HSE06 at r2SCAN's lattice gives a C–N defect pair (C_i–N_Si) in Si (charge -1, C1 symmetry) a mean bond length d_N–Si from the defect N to its 3 nearest Si atoms (64-atom host supercell, 1×1×1 k-mesh) of 1.769 Å and a mean bond length d_C–Si from the defect C to its 4 nearest Si atoms (64-atom host supercell, 1×1×1 k-mesh) of 1.979 Å.